First-principles data

Q: What does PET-OMat-S (machine-learned potential) give for intermetallic NiPd₃Pt₄Bi₈ (space group P3̄m1, trigonal)?
A: The ΔHf is -0.24 eV/atom.

Q: What does r²SCAN+SOC give for the (100) facet of magnesium molybdenum silicide MgMo₂Si₂ (space group P4/mbm, tetragonal) (6.6 Å film)?
A: The surface energy σ is 2.60 J m⁻².

Task: estimate the r2SCAN meta-GGA result for a neutral Mo vacancy (site 1 of 4) in TaMo15 (space group Pm-3m) (32-atom cell).
Answer: average outward displacement of the defect's nearest neighbors -0.017 Å and maximum host-atom displacement Δr_max 0.028 Å

Task: estimate the DFT (PBEsol) result for the (010) facet of Ge₂SeTe (space group Cm, monoclinic) (4.0 Å film).
Answer: calculated band gap Eg 0.52 eV

Task: estimate the HISS result for the Mo_In defect (11-fold site) in intermetallic Pd₂In₃ (space group P3̄m1, trigonal) (1 in 18).
Answer: near-Fermi-level density of states (DOS, window half-width ≈ 0.4 eV) 0.270 states/eV per atom, spin polarization around the Fermi energy 2.47 %, net μ_spin per cell 3.339 μ_B and maximum spin magnetic moment on a single atom 3.013 μ_B

Q: What does r2SCAN meta-GGA give for the neutral Vac_Ni defect (site 1 of 4) in tantalum nickel antimonide TaNi₉Sb₂ (space group P4/mmm, tetragonal) (48-atom cell)?
A: The near-Fermi-level density of states (DOS, window half-width ≈ 0.4 eV) is 0.647 states/eV per atom.

Q: What does HSE06 hybrid DFT give for strontium pyroniobate (Sr₂Nb₂O₇) (space group C2/m, monoclinic)?
A: The ΔHf is -2.99 eV/atom.

Q: What does r2SCAN meta-GGA give for intermetallic Co₅Cu (space group P6̄m2, hexagonal)?
A: The unit-cell parameter a is 2.473 Å, the cell length c is 12.27 Å, the crystal density is 9.157 g/cm^3, the average nearest-neighbor distance is 2.449 Å and the shortest interatomic distance is 2.438 Å.